{"compound": "NO adsorbed on Si-terminated ZrSi2(021) (axes c < a < b)", "method": "optB88-vdW//rev-vdW-DF2", "remark": "the same calculation in rev-vdW-DF2 missed its lab check; the surface itself rearranges", "E_ads (negative if bound) [eV]": -2.97, "energy of formation from NH3(g), H2O(g) and H2(g) [eV]": 1.13}
{"compound": "gaseous SnMe(OMe)3", "system": "name: trimethoxo(methyl)tin", "method": "r2SCAN-D4//ωB97X-D3(BJ)", "remark": "not checked against measurements", "vertical ionization energy [eV]": 8.91, "adiabatic IP [eV]": 8.67, "electron affinity (adiabatic) [eV]": 0.80, "vertical detachment energy of the anion [eV]": 2.14}
{"compound": "GeSi3", "space_group": "No. 115", "system": "interstitial titanium (Ti_i), atomically ordered alloy", "method": "DD-RSH-CAM", "remark": "a lower state may be missing; this method missed its lab check", "lowest stable net charge [e]": 0.00}
{"compound": "amorphous InGaZnO4 (cooled at 270 K/ps)", "system": "Ga atom (bonded to 4 O; 3.28 Å from the defect) at an O vacancy holding one H (charge -1; as H on metal; the missing O was bonded to 1 In, 1 Ga and 1 Zn; nearest metals Zn at 1.5 Å, Ga at 2.0 Å, In at 2.8 Å, In at 3.2 Å and Ga at 3.3 Å)", "method": "LAK on r2SCAN geometries", "remark": "such values missed their lab check; a learned potential made the glass; it may ionize in a larger cell; metals trap two of the electrons, and in HSE06 such forms are almost never as stable as charge +1", "gallium-71 quadrupolar coupling C_Q [MHz]": -22.4}
{"compound": "antipolar orthorhombic (Pbca) ZrO2 with Sn on 3.12% of the cation sites", "system": "stress-free, one quasi-random Zr31SnO64 cell", "method": "r2SCAN+rVV10", "remark": "not checked against measurements", "shortest pseudocubic lattice parameter [angstrom]": 5.031, "intermediate edge length of the pseudocubic cell [angstrom]": 5.082, "longest cell edge in the pseudocubic setting [angstrom]": 5.258}
{"compound": "antiparallel bilayer of MoSe2 on WSe2 in AbA AcA stacking", "system": "registry given bottom first, anions in caps, strained to a shared lattice constant a", "method": "optB86b-vdW", "remark": "not checked against measurements", "potential step (top vacuum minus bottom vacuum) [mV]": -19.7}
{"compound": "loss of O⁻ from FeOBr on gas-phase electron attachment to leave neutral FeBr", "method": "CCSD(T)//ωB97X-D3(BJ)", "remark": "not checked against measurements; some of this molecule's thresholds have a large triples correction; a ground state's spin is unsure", "thermochemical threshold at 0 K [eV]": 3.44}
{"compound": "reaction CHC* → CH* + C* on N-terminated ε-TaN(10-11)", "method": "harmonic transition-state theory on rev-vdW-DF2", "remark": "this method missed its lab check on barriers", "200 °C forward rate constant, log10(k/s⁻¹)": -11.9, "300 °C forward rate constant, log10(k/s⁻¹)": -7.5, "400 °C forward rate constant, log10(k/s⁻¹)": -4.4, "base-10 logarithm of the per-site reverse rate constant in s⁻¹ at 300 °C and unit coverages": -6.7}
{"compound": "H-covered Si(111)", "system": "reaction Si2H6(g) + H* → SiH3* + SiH4(g) (exchange with a surface group; the molecule's Si atom gives one of its own H atoms to the leaving group, and takes the surface's) at a surface Si atom, 1.15 nm² cell", "method": "transition-state theory on ωB97M-V//r2SCAN+rVV10 with a CCSD(T) cluster correction", "remark": "not checked against measurements; a higher saddle may lie on the way", "log10 of the number of barrier crossings per second per free site from the gas at 1 Torr, 400 °C": -9.5, "log10 of the number of barrier crossings per second per free site from the gas at 1 Torr, 600 °C": -6.6, "log10 of the number of barrier crossings per second per free site from the gas at 1 Torr, 800 °C": -4.8, "log10 of the number of barrier crossings per second per free site from the gas at 1 Torr, 1000 °C": -3.5, "log10 of the rate constant in s⁻¹ from the adsorbed state at 400 °C": -1.6, "log10 of the rate constant in s⁻¹ from the adsorbed state at 600 °C": 1.5}
{"compound": "gaseous WH2F2", "system": "name: difluorodihydridotungsten", "method": "ωB97M-V without VV10//ωB97X-D3(BJ)", "remark": "a ground state's spin is unsure", "permanent dipole moment (PDM) [D]": 0.09}
{"compound": "Si–Si cleavage in SiH3-SiH3 (Si cluster model, etching species: H3PO4, solvent: water)", "system": "adduct-free direct pathway, 1 M etchant, 3 added explicit waters", "method": "B3LYP-D4/C-PCM", "remark": "this method missed its lab check", "free energy rise between the two structures that determine the ωB97M-V barrier (25 °C) [kJ mol⁻¹]": 146.7}
{"compound": "bare copper(111)", "system": "reaction acetone → C3H5O* + H* (by C-H scission), lateral cell area: 0.88 nm²", "method": "optB88-vdW//r2SCAN+rVV10", "remark": "r2SCAN+rVV10 missed its lab check on barriers", "energy barrier with respect to the adsorbed state [eV]": 1.07, "transition-state level, with the zero of energy at the separated reactants [eV]": 0.57}
{"compound": "amorphous gallium-zinc oxide (1:2 Ga:Zn)", "system": "O atom (bonded to 2 Ga and 1 Zn; 3.39 Å from the defect) at an O vacancy holding one H (charge -1; as H on metal; the missing O was bonded to 2 Ga and 1 Zn; nearest metals Ga at 1.6 Å, Ga at 1.7 Å, Zn at 2.1 Å, Zn at 2.6 Å and Zn at 3.5 Å)", "method": "r²SCAN", "remark": "not checked against measurements; a learned potential made the glass; metals trap two of the electrons, and in HSE06 such forms are almost never as stable as charge +1; without the cell's charged background, about 0.2 eV higher per unit of positive charge; with the core hole its sign may differ", "O 1s BE shift (initial state only) vs. mean O BE of the defect-free film [eV]": -0.03, "change in the atom's initial-state O 1s binding energy on introducing the defect [eV]": 0.19}
{"compound": "cleavage of hydrogen from surface-bound SiHF, with SiF and H both staying adsorbed, on tetragonal WSi2(112) terminated by silicon", "method": "harmonic transition-state theory on RPBE//rev-vdW-DF2", "remark": "the surface itself rearranges; the barrier may be too low, as DFT didn't follow the whole path", "200 °C forward rate constant, log10(k/s⁻¹)": 5.7, "300 °C forward rate constant, log10(k/s⁻¹)": 6.9, "400 °C forward rate constant, log10(k/s⁻¹)": 7.8, "base-10 logarithm of the per-site reverse rate constant in s⁻¹ at 300 °C and unit coverages": 5.6}
{"compound": "amorphous oxide with a metal composition of In:Ga:Zn = 1:1:2", "system": "Zn atom (bonded to 4 O; 3.79 Å from the defect) at interstitial H (charge +1; as a hydroxyl; nearest metals Zn at 2.6 Å, In at 2.6 Å, In at 2.8 Å, Zn at 2.8 Å and Ga at 3.0 Å)", "method": "r²SCAN", "remark": "such values missed their lab check; a learned potential made the glass", "C_Q(⁶⁷Zn) [MHz]": -9.8, "EFG tensor asymmetry": 0.81}
{"compound": "amorphous Si3N4, surface groups: 4.3 NH2/nm² + 4.3 NH/nm²", "system": "reaction [C2H3O2]* + Mo(MeCp)(CO)2(NO) → [C2H3O2]Mo(MeCp)(CO)(NO)* + CO (Mo(MeCp)(CO)2(NO) = dicarbonyl(methylcyclopentadienyl)(nitrosyl)molybdenum) at a full inhibitor layer of acetic acid (bound by AcOH + NH2* → C2H3O2* + NH3; 4.3 per nm²), less one molecule per cell,, 1.16 nm² periodic slab, gas held at 10 Pa", "method": "transition-state theory on rev-vdW-DF2//r2SCAN+rVV10", "remark": "not checked against measurements; its edge-sharing tetrahedra may be unusually reactive; one patch of a glass that a learned potential made; the slab has a lower form; with estimated vibrations", "activation energy of the reaction from the adsorbed state, from the local Arrhenius slope at 250 °C [eV]": 1.62, "log10 of the first-order rate constant for reaction of the adsorbed species, in s⁻¹, at 250 °C": -2.6, "log10 of the reverse rate constant in s⁻¹ at 250 °C": 8.4, "−kB d ln k_des/d(1/T) of the gaseous product at 250 °C [eV]": 0.18, "log10 of the first-order rate constant for desorption of the gaseous product in s⁻¹ at 250 °C": 12.1, "log10 of the reactive sticking coefficient at 250 °C": -14.6}